Relaxed structures from a DFT study of these cases, among others:
- the reaction OH(surface) + HF(g) → F(surface) + H2O(g) on hydroxylated bixbyite In2O3(111), with 3.4 bridging OH per nm², after replacing 0.6 OH per nm² by F
- the reaction OH(surface) + 1/2 F2(g) → F(surface) + 1/2 O2(g) + 1/2 H2(g) on hydroxylated bixbyite In2O3(111), with 3.4 bridging OH per nm², after replacing 0.6 OH per nm² by F
- the reaction OH(surface) + HF(g) → F(surface) + H2O(g) on hydroxylated bixbyite In2O3(111), with 3.4 bridging OH per nm², after replacing 1.1 OH per nm² by F
- the reaction OH(surface) + 1/2 F2(g) → F(surface) + 1/2 O2(g) + 1/2 H2(g) on hydroxylated bixbyite In2O3(111), with 3.4 bridging OH per nm², after replacing 1.1 OH per nm² by F
- the reaction OH(surface) + HF(g) → F(surface) + H2O(g) on hydroxylated bixbyite In2O3(111), with 3.4 bridging OH per nm², after replacing 2.3 OH per nm² by F
- the reaction OH(surface) + 1/2 F2(g) → F(surface) + 1/2 O2(g) + 1/2 H2(g) on hydroxylated bixbyite In2O3(111), with 3.4 bridging OH per nm², after replacing 2.3 OH per nm² by F
- the removal of one surface atom as InF3(g) on hydroxylated bixbyite In2O3(111), with 3.4 bridging OH per nm², after replacing 2.3 OH per nm² by F
- the reaction OH(surface) + HF(g) → F(surface) + H2O(g) on hydroxylated bixbyite In2O3(111), with 3.4 bridging OH per nm², after replacing 3.4 OH per nm² by F

They can include metastable forms and reference structures, such as a clean host or a free molecule. Learned potentials proposed many of the starting structures, and made any amorphous part.

The surface at one coverage (FH11In48O77), relaxed in r2SCAN+rVV10 with the first 49 atoms held:
137
Lattice="14.3236 0 0 -7.1618 12.4046 0 0 0 30" pbc="T T F"
H 4.276 0.312 2.001
H 11.913 3.546 2
H 5.291 8.563 2
H 0.086 6.326 2.257
H -1.729 9.163 2.256
H 1.632 9.319 2.257
O 4.125 0.157 2.938
O 12.12 3.493 2.937
O 5.232 8.755 2.94
O -0.043 6.332 3.211
O 1.694 9.202 3.21
O -1.659 9.272 3.21
O 3.449 5.996 3.622
O -3.697 6.417 3.621
O 0.241 12.394 3.621
O 8.838 3.029 3.812
O 5.363 3.233 3.812
O 7.277 6.14 3.812
O 10.528 0.131 3.859
O 2.008 3.218 3.858
O 8.942 9.053 3.859
In -1.904 5.331 4.169
In 3.492 8.091 4.17
In -1.595 11.385 4.169
In 3.666 1.933 4.328
In 7.031 1.986 4.265
In 10.812 2.209 4.328
In 9.084 5.096 4.264
In 5.364 5.319 4.264
In 7 8.26 4.328
In -0.003 8.269 4.389
In 1.7 5.216 4.525
In -3.497 8.32 4.525
In 1.79 11.269 4.525
In 0.347 2.245 4.673
In -5.394 10.978 4.673
In 5.04 11.583 4.672
O 1.87 0.644 4.817
O 12.826 1.298 4.816
O 6.782 10.46 4.818
O -0.257 4.351 5.133
O 3.517 10.007 5.134
O -3.268 10.448 5.133
O 5.279 0.783 5.196
O 11.002 4.181 5.196
O 5.197 7.437 5.195
O -1.653 7.294 5.305
O 1.667 7.327 5.305
O -0.021 10.185 5.306
O 7.311 2.247 6.328
O 5.449 4.946 6.328
O 8.719 5.21 6.329
O 10.55 1.842 6.526
O 3.479 2.343 6.525
O 7.448 8.217 6.527
O 1.941 4.882 6.689
O -3.905 8.281 6.692
O 1.96 11.646 6.691
O 0.292 2.021 6.847
O -5.56 11.139 6.85
O 5.261 11.645 6.848
In 2.056 0.873 7.17
In 5.413 1.284 7.205
In 12.537 1.346 7.165
In 10.501 4.049 7.207
In 5.562 7.071 7.206
In 6.886 10.185 7.171
In 0 4.139 7.312
In -3.579 10.332 7.315
In 3.572 10.334 7.312
In 7.16 4.134 7.369
In 8.757 1.2 7.463
In 3.817 4.218 7.462
In 1.784 6.926 7.455
In 8.903 6.987 7.464
In -2.057 7.391 7.457
In 0.265 10.488 7.452
O -0.292 6.251 7.776
O 1.883 9.028 7.777
O -1.602 9.529 7.782
O -1.933 3.386 7.945
O 5.191 9.038 7.948
O -3.266 12.383 7.948
O 6.874 0.045 8.126
O 10.841 5.931 8.133
O 3.762 6.425 8.131
O 5.596 3.042 8.376
O 8.887 3.325 8.378
O 6.995 6.033 8.376
O 12.651 0.939 9.303
O 1.648 0.979 9.313
O 7.178 10.484 9.317
O 9.121 0.844 9.47
O 0.266 3.944 9.489
O 3.324 4.073 9.463
O 9.024 7.486 9.465
O -3.881 10.198 9.493
O 3.604 10.66 9.491
O 1.489 6.979 9.805
O -1.861 7.621 9.809
O 0.373 10.213 9.832
In -0.346 6.027 9.958
In 2.107 9.084 9.956
In -1.768 9.685 9.964
In -1.694 3.051 10.107
In 5.36 9.41 10.113
In -3.677 12.342 10.111
In 14.32 -0.001 10.214
In 7.323 0.005 10.318
In 3.499 6.051 10.328
In 10.652 6.346 10.329
In 10.838 0.175 10.442
In 1.892 2.932 10.465
In 8.96 2.951 10.456
In 5.233 3.161 10.45
In 7.282 6.285 10.45
In 8.751 9.295 10.467
O -2.008 5.051 10.771
O 3.785 8.138 10.77
O -1.784 11.616 10.768
O 7.05 2.111 10.88
O 8.958 5.047 10.888
O 5.469 5.231 10.886
O 3.674 1.837 11.038
O 10.89 2.256 11.026
O 6.912 8.297 11.039
O 0.021 1.939 11.4
O -5.502 11.408 11.404
O 5.444 11.469 11.399
O 2.169 4.782 11.695
O -4.108 8.128 11.698
F 1.949 11.924 11.666
H -0.125 1.946 12.353
H 5.477 11.358 12.356
H -5.426 11.525 12.357
H 2.345 4.751 12.64
H -4.23 7.985 12.641

The surface at one coverage (F2H10In48O76), relaxed in r2SCAN+rVV10 with the first 49 atoms held:
136
Lattice="14.3236 0 0 -7.1618 12.4046 0 0 0 30" pbc="T T F"
H 4.276 0.312 2.001
H 11.913 3.546 2
H 5.291 8.563 2
H 0.086 6.326 2.257
H -1.729 9.163 2.256
H 1.632 9.319 2.257
O 4.125 0.157 2.938
O 12.12 3.493 2.937
O 5.232 8.755 2.94
O -0.043 6.332 3.211
O 1.694 9.202 3.21
O -1.659 9.272 3.21
O 3.449 5.996 3.622
O -3.697 6.417 3.621
O 0.241 12.394 3.621
O 8.838 3.029 3.812
O 5.363 3.233 3.812
O 7.277 6.14 3.812
O 10.528 0.131 3.859
O 2.008 3.218 3.858
O 8.942 9.053 3.859
In -1.904 5.331 4.169
In 3.492 8.091 4.17
In -1.595 11.385 4.169
In 3.666 1.933 4.328
In 7.031 1.986 4.265
In 10.812 2.209 4.328
In 9.084 5.096 4.264
In 5.364 5.319 4.264
In 7 8.26 4.328
In -0.003 8.269 4.389
In 1.7 5.216 4.525
In -3.497 8.32 4.525
In 1.79 11.269 4.525
In 0.347 2.245 4.673
In -5.394 10.978 4.673
In 5.04 11.583 4.672
O 1.87 0.644 4.817
O 12.826 1.298 4.816
O 6.782 10.46 4.818
O -0.257 4.351 5.133
O 3.517 10.007 5.134
O -3.268 10.448 5.133
O 5.279 0.783 5.196
O 11.002 4.181 5.196
O 5.197 7.437 5.195
O -1.653 7.294 5.305
O 1.667 7.327 5.305
O -0.021 10.185 5.306
O 7.313 2.246 6.33
O 5.449 4.945 6.329
O 8.717 5.209 6.329
O 10.551 1.841 6.525
O 3.478 2.343 6.526
O 7.449 8.216 6.525
O 1.94 4.882 6.691
O -3.909 8.279 6.69
O 1.958 11.643 6.69
O 0.29 2.022 6.848
O -5.558 11.137 6.846
O 5.26 11.647 6.846
In 2.056 0.87 7.164
In 5.416 1.282 7.208
In 12.537 1.345 7.17
In 10.501 4.046 7.206
In 5.564 7.072 7.206
In 6.885 10.186 7.163
In -0.002 4.14 7.314
In -3.579 10.332 7.312
In 3.573 10.335 7.315
In 7.159 4.133 7.37
In 8.759 1.197 7.464
In 3.819 4.216 7.463
In 1.785 6.927 7.455
In 8.9 6.985 7.462
In -2.059 7.393 7.454
In 0.267 10.487 7.458
O -0.291 6.257 7.783
O 1.89 9.023 7.782
O -1.604 9.524 7.777
O -1.934 3.386 7.948
O 5.192 9.037 7.945
O -3.264 12.382 7.945
O 6.875 0.046 8.132
O 10.844 5.931 8.125
O 3.76 6.425 8.125
O 5.595 3.041 8.378
O 8.887 3.327 8.377
O 6.994 6.034 8.378
O 12.651 0.942 9.315
O 1.648 0.971 9.306
O 7.18 10.49 9.302
O 9.132 0.843 9.465
O 0.265 3.948 9.49
O 3.33 4.08 9.47
O 9.025 7.479 9.468
O -3.878 10.198 9.488
O 3.609 10.664 9.489
O 1.493 6.973 9.832
O -1.876 7.623 9.827
O 0.366 10.203 9.805
In -0.35 6.035 9.962
In 2.109 9.091 9.964
In -1.765 9.69 9.957
In -1.693 3.051 10.113
In 5.363 9.416 10.108
In -3.673 12.343 10.109
In -0.001 -0.001 10.216
In 7.331 0.005 10.331
In 3.501 6.057 10.316
In 10.65 6.341 10.316
In 1.891 2.927 10.444
In 8.747 9.302 10.441
In 10.835 0.174 10.467
In 8.965 2.954 10.453
In 5.236 3.166 10.458
In 7.28 6.287 10.458
O -2.012 5.053 10.764
O 3.789 8.139 10.765
O -1.784 11.617 10.768
O 7.054 2.123 10.887
O 8.962 5.054 10.88
O 5.461 5.24 10.883
O 3.67 1.843 11.025
O 10.891 2.265 11.037
O 6.92 8.306 11.025
O 0.047 1.949 11.399
O -5.497 11.389 11.397
O 5.467 11.458 11.401
F 2.178 4.748 11.661
F -4.141 8.135 11.659
O 1.929 11.892 11.69
H -0.063 1.972 12.356
H 5.533 11.333 12.354
H -5.417 11.478 12.353
H 1.869 12.026 12.64

The surface at one coverage (F4H8In48O74), relaxed in r2SCAN+rVV10 with the first 49 atoms held:
134
Lattice="14.3236 0 0 -7.1618 12.4046 0 0 0 30" pbc="T T F"
H 4.276 0.312 2.001
H 11.913 3.546 2
H 5.291 8.563 2
H 0.086 6.326 2.257
H -1.729 9.163 2.256
H 1.632 9.319 2.257
O 4.125 0.157 2.938
O 12.12 3.493 2.937
O 5.232 8.755 2.94
O -0.043 6.332 3.211
O 1.694 9.202 3.21
O -1.659 9.272 3.21
O 3.449 5.996 3.622
O -3.697 6.417 3.621
O 0.241 12.394 3.621
O 8.838 3.029 3.812
O 5.363 3.233 3.812
O 7.277 6.14 3.812
O 10.528 0.131 3.859
O 2.008 3.218 3.858
O 8.942 9.053 3.859
In -1.904 5.331 4.169
In 3.492 8.091 4.17
In -1.595 11.385 4.169
In 3.666 1.933 4.328
In 7.031 1.986 4.265
In 10.812 2.209 4.328
In 9.084 5.096 4.264
In 5.364 5.319 4.264
In 7 8.26 4.328
In -0.003 8.269 4.389
In 1.7 5.216 4.525
In -3.497 8.32 4.525
In 1.79 11.269 4.525
In 0.347 2.245 4.673
In -5.394 10.978 4.673
In 5.04 11.583 4.672
O 1.87 0.644 4.817
O 12.826 1.298 4.816
O 6.782 10.46 4.818
O -0.257 4.351 5.133
O 3.517 10.007 5.134
O -3.268 10.448 5.133
O 5.279 0.783 5.196
O 11.002 4.181 5.196
O 5.197 7.437 5.195
O -1.653 7.294 5.305
O 1.667 7.327 5.305
O -0.021 10.185 5.306
O 7.312 2.248 6.328
O 5.449 4.945 6.328
O 8.718 5.208 6.327
O 10.55 1.843 6.524
O 3.479 2.343 6.527
O 7.449 8.216 6.523
O 1.938 4.88 6.691
O -3.907 8.286 6.694
O 1.96 11.644 6.691
O 0.294 2.021 6.849
O -5.558 11.135 6.849
O 5.258 11.647 6.846
In 2.058 0.868 7.165
In 5.418 1.286 7.204
In 12.536 1.348 7.163
In 10.502 4.048 7.206
In 5.562 7.07 7.206
In 6.881 10.184 7.162
In -0.001 4.141 7.315
In -3.579 10.333 7.317
In 3.57 10.333 7.315
In 7.16 4.134 7.372
In 8.76 1.2 7.463
In 3.818 4.216 7.464
In 1.784 6.927 7.454
In 8.901 6.984 7.458
In -2.057 7.395 7.455
In 0.265 10.488 7.456
O -0.291 6.259 7.784
O 1.881 9.024 7.783
O -1.606 9.529 7.791
O -1.931 3.389 7.943
O 5.187 9.037 7.942
O -3.26 12.378 7.937
O 6.879 0.046 8.124
O 10.844 5.935 8.121
O 3.758 6.423 8.124
O 5.595 3.043 8.376
O 8.889 3.325 8.376
O 6.996 6.035 8.376
O 12.649 0.945 9.297
O 1.659 0.958 9.311
O 7.172 10.484 9.3
O 9.13 0.845 9.467
O 0.265 3.945 9.494
O 3.327 4.077 9.469
O 9.027 7.484 9.459
O -3.885 10.221 9.523
O 3.606 10.66 9.494
O 1.491 6.97 9.83
O -1.873 7.628 9.83
O 0.376 10.211 9.83
In -0.352 6.034 9.965
In 2.108 9.082 9.964
In -1.761 9.691 9.974
In -1.691 3.05 10.112
In 5.36 9.415 10.111
In -3.657 12.355 10.1
In 14.316 -0.001 10.197
In 7.335 0.01 10.32
In 3.5 6.051 10.319
In 10.649 6.346 10.317
In 10.843 0.175 10.449
In 8.741 9.3 10.438
In 1.893 2.925 10.452
In 8.968 2.956 10.457
In 5.242 3.166 10.457
In 7.281 6.288 10.456
O -2.017 5.053 10.754
O 3.791 8.132 10.756
O -1.773 11.628 10.752
O 7.059 2.118 10.872
O 8.963 5.055 10.87
O 5.465 5.238 10.873
O 3.675 1.843 11.015
O 10.894 2.256 11.024
O 6.923 8.307 11.019
O 0.05 1.929 11.385
F -5.562 11.388 11.367
O 5.465 11.471 11.386
F -4.145 8.133 11.644
F 2.184 4.753 11.658
F 1.949 11.92 11.657
H -0.038 1.91 12.345
H 5.541 11.368 12.342

The surface at one coverage (F6H6In48O72), relaxed in r2SCAN+rVV10 with the first 49 atoms held:
132
Lattice="14.3236 0 0 -7.1618 12.4046 0 0 0 30" pbc="T T F"
H 4.276 0.312 2.001
H 11.913 3.546 2
H 5.291 8.563 2
H 0.086 6.326 2.257
H -1.729 9.163 2.256
H 1.632 9.319 2.257
O 4.125 0.157 2.938
O 12.12 3.493 2.937
O 5.232 8.755 2.94
O -0.043 6.332 3.211
O 1.694 9.202 3.21
O -1.659 9.272 3.21
O 3.449 5.996 3.622
O -3.697 6.417 3.621
O 0.241 12.394 3.621
O 8.838 3.029 3.812
O 5.363 3.233 3.812
O 7.277 6.14 3.812
O 10.528 0.131 3.859
O 2.008 3.218 3.858
O 8.942 9.053 3.859
In -1.904 5.331 4.169
In 3.492 8.091 4.17
In -1.595 11.385 4.169
In 3.666 1.933 4.328
In 7.031 1.986 4.265
In 10.812 2.209 4.328
In 9.084 5.096 4.264
In 5.364 5.319 4.264
In 7 8.26 4.328
In -0.003 8.269 4.389
In 1.7 5.216 4.525
In -3.497 8.32 4.525
In 1.79 11.269 4.525
In 0.347 2.245 4.673
In -5.394 10.978 4.673
In 5.04 11.583 4.672
O 1.87 0.644 4.817
O 12.826 1.298 4.816
O 6.782 10.46 4.818
O -0.257 4.351 5.133
O 3.517 10.007 5.134
O -3.268 10.448 5.133
O 5.279 0.783 5.196
O 11.002 4.181 5.196
O 5.197 7.437 5.195
O -1.653 7.294 5.305
O 1.667 7.327 5.305
O -0.021 10.185 5.306
O 7.313 2.248 6.326
O 5.45 4.944 6.326
O 8.716 5.209 6.326
O 10.55 1.843 6.522
O 3.48 2.343 6.522
O 7.448 8.216 6.522
O 1.936 4.88 6.692
O -3.906 8.284 6.692
O 1.963 11.642 6.693
O 0.295 2.022 6.849
O -5.561 11.134 6.849
O 5.258 11.65 6.849
In 2.061 0.868 7.158
In 5.418 1.283 7.205
In 12.537 1.352 7.158
In 10.499 4.051 7.204
In 5.561 7.067 7.204
In 6.88 10.182 7.158
In 0 4.141 7.318
In -3.579 10.33 7.318
In 3.571 10.335 7.319
In 7.159 4.134 7.372
In 8.758 1.201 7.459
In 3.82 4.216 7.458
In 1.784 6.928 7.457
In 8.9 6.985 7.459
In -2.057 7.392 7.457
In 0.266 10.486 7.457
O -0.291 6.252 7.789
O 1.888 9.027 7.79
O -1.605 9.526 7.79
O -1.931 3.393 7.936
O 5.184 9.037 7.936
O -3.261 12.377 7.936
O 6.878 0.043 8.12
O 10.842 5.936 8.12
O 3.758 6.423 8.12
O 5.595 3.04 8.374
O 8.889 3.326 8.374
O 6.994 6.036 8.374
O 1.664 0.965 9.302
O 12.651 0.959 9.302
O 7.163 10.478 9.302
O 9.127 0.843 9.458
O 0.254 3.932 9.518
O 3.325 4.075 9.457
O 9.026 7.484 9.458
O -3.886 10.215 9.518
O 3.625 10.659 9.518
O 1.488 6.969 9.828
O -1.873 7.627 9.827
O 0.377 10.209 9.828
In -0.353 6.035 9.974
In 2.107 9.082 9.974
In -1.762 9.689 9.974
In -1.707 3.059 10.103
In 5.362 9.397 10.103
In -3.662 12.35 10.103
In 14.321 -0.001 10.165
In 7.335 0.008 10.318
In 3.498 6.045 10.317
In 10.645 6.349 10.318
In 10.84 0.182 10.444
In 1.897 2.922 10.444
In 8.741 9.297 10.444
In 8.961 2.957 10.456
In 5.239 3.162 10.456
In 7.278 6.282 10.456
O -2.025 5.055 10.745
O 3.791 8.124 10.745
O -1.774 11.627 10.745
O 7.056 2.114 10.865
O 8.96 5.054 10.865
O 5.462 5.234 10.865
O 3.669 1.843 11.007
O 10.888 2.257 11.008
O 6.92 8.302 11.007
F 0.053 1.887 11.325
F -5.558 11.411 11.326
F 5.496 11.509 11.326
F 2.182 4.749 11.638
F -4.142 8.136 11.638
F 1.952 11.922 11.639
